Calculated properties

LaBiMgSiO6 (space group P2_1), wavelength: 589 by HSE06 with independent particles -> optical absorption coefficient at 589 nm (HSE06 bands) 0 per μm, ε_∞ (HSE06-IPA) 4.39, HSE06 Abbe number 34.6
ZnSnO2 (space group Pbca), wavelength: 589 by HSE06 with independent particles -> optical absorption coefficient at 589 nm (HSE06 bands) 0 per μm, ε_∞ (HSE06-IPA) 4.33, HSE06 Abbe number 11.3